Computed values

Compound, System, Method, Remark, Result
OH-terminated amorphous SiO2 (4.1 OH nm⁻²), "etch step (*O)3SiF + H2(g) → (*O)2SiHF + *OH (H2 breaking the Si-O back bond), reacting Si: initial d(Si-F) = 1.58 Å, d(Si-O) = 1.60, 1.61, 1.63 Å, 1.63 Å bond broken, 1.45 nm² supercell", HSE06-D3(BJ)//r²SCAN+rVV10 with a ωB97M-V cluster correction, "r2SCAN+rVV10 missed its lab check on barriers; one patch of a glass that a learned potential made; one site of one small amorphous model; the reference surface relaxed to a lower form; the surface is metastable, as it has a lower form", energy barrier from the adsorbed reactants to the transition state 2.54 eV; barrier height relative to the separated reactants 2.47 eV; activation energy of the reverse reaction 2.35 eV
fluorine-passivated Si(100)-2×1 surface with one fluorine atom on each dimer atom, "etch step (*Si)2CF2 + HF(g) → (*Si)CHF2 + *SiF (HF breaking the C-Si back bond; once the site has reacted with 1 F2; C in place of the reacting Si atom), cell area 1.18 nm²", HSE06-D3(BJ)//r²SCAN+rVV10, r2SCAN+rVV10 missed its lab check on barriers, energy barrier from the adsorbed reactants to the transition state 2.19 eV; barrier height relative to the separated reactants 1.97 eV; activation energy of the reverse reaction 3.08 eV; overall forward barrier (maximum energy rise between any two states in reaction order) 2.19 eV